We ran RPBE ΔSCF on r2SCAN+rVV10 geometries on a surface Mo atom (bonded to 2 O and 10 Mo, and to O of the adsorbate; 1.1 Å below the adsorbate-free surface's top heavy atom) beside intact adsorbed CoCp(CO)2 on Mo(110) with half a monolayer of O adsorbed at three-fold hollows in a (2×1) pattern (adsorbed at a surface density of 0.89 × 10¹⁴ per cm²) (remark: its lab check passed, but had no case like this) and found that its core-level Mo 3d5/2 binding energy (from the Fermi level, calibrated to one measured line) is 228.30 eV and its core-level Mo 3d5/2 binding-energy shift (relative to the substrate's own line) is 0.41 eV.